Calculated properties

Crystal	Symmetry	Functional	Hole mass (harmonic mean over directions) [m_e]
MgZn6O7	Imm2	DFT-PBE	0.517